- trigonal Ta₃S₄ in P3̄m1, No. 164: DFT (r2SCAN) calculated electronic band gap 0.00 eV